Simulation summary

RhLiNa2Cl6 (R3); vdW-DF; volume per atom: 25 Å³/atom
ordered Ta0.5Nb1.5Ru3 (Amm2); DFT (PBEsol); electronic density of states near the Fermi level (within about 0.4 eV): 0.737 states/eV per atom; Voigt–Reuss–Hill shear modulus: 70.86 GPa; VRH-averaged elastic modulus E: 194.2 GPa; maximum zone-centre vibrational frequency of the computational cell: 250.5 1/cm; Ta2Ru3–Nb2Ru3 mixing energy (I4/mmm endmembers as reference): -0.040 meV/atom; Poisson's ratio (Hill): 0.370